Calculated properties

Crystal & Space group & Case & Theory & Result \\
\hline
Hg2MgTe3 & No. 119 & (100)-oriented surface, 9.2 Å film & PBE & conduction band minimum below the vacuum level 4.17 eV \\
WVN2 & No. 44 & - & MACE-MPA-0 (machine-learned potential) & B0 335 GPa \\